Calculated properties

BTe (R3̄m)
functional: r2SCAN+rVV10
one-dimensional rms displacement of B atoms at 0 K: 0.058 angstrom
one-dimensional rms displacement of Te atoms at 0 K: 0.034 angstrom

MgGa4O7 (C2/c)
functional: DFT (r2SCAN)
one-dimensional rms displacement of Mg atoms at 0 K: 0.050 angstrom
one-dimensional rms displacement of Ga atoms at 0 K: 0.038 angstrom
one-dimensional rms displacement of O atoms at 0 K: 0.057 angstrom

In₂Mn₃Cl₈ (C2/m)
functional: r2SCAN+U+rVV10
one-dimensional rms displacement of Mn atoms at 0 K: 0.055 angstrom
one-dimensional rms displacement of In atoms at 0 K: 0.058 angstrom
one-dimensional rms displacement of Cl atoms at 0 K: 0.065 angstrom

Sr3BiO6 (R-3)
functional: DFT (r2SCAN)
one-dimensional rms displacement of Sr atoms at 0 K: 0.041 angstrom
one-dimensional rms displacement of Bi atoms at 0 K: 0.031 angstrom
one-dimensional rms displacement of O atoms at 0 K: 0.063 angstrom